Simulation summary

alpha-Al2O3 (space group R-3c), P on Al's site, charge -1, spin 1/2, about C3 symmetry, nucleus: Al with 6 O at 1.84 to 1.98 Å, 3.19 Å from the atom with the most spin, mean of 3 alike by r2SCAN on HSE06 geometries (remark: the isotropic part lacks core polarization) -> a$_{iso}$(²⁷Al) 1.08 MHz, b(²⁷Al) = (A$_{∥}$ − A$_{iso}$)/2 0.66 MHz